Calculated properties

K4RuN6O12 [R-3] by r²SCAN (remark: without LO-TO splitting) => highest-frequency Γ mode without LO–TO splitting 1402 cm^-1
LiKTe [P4/nmm], n-type carriers by r²SCAN with spin–orbit coupling => maximum power factor divided by relaxation time at room temperature 4.8 ×10¹⁰ W/(m K² s), maximum power factor divided by relaxation time at 600 K 22 ×10¹⁰ W/(m K² s), maximum power factor divided by relaxation time at 900 K 48 ×10¹⁰ W/(m K² s)
Ag2BaSe2 [Pnma] by r²SCAN+rVV10 => √⟨u²⟩ per Cartesian component for Ag at 0 K 0.051 Å, √⟨u²⟩ per Cartesian component for Ba at 0 K 0.043 Å, √⟨u²⟩ per Cartesian component for Se at 0 K 0.047 Å
L21 AlMnCo2, at a temperature of 300 K by r²SCAN => cubic anharmonicity of the forces at classical thermal amplitudes as a percentage of the harmonic term 12, percent of heat-carrying phonon scattering due to four-phonon processes 6, percent of lattice heat conduction due to interband phonon tunneling 1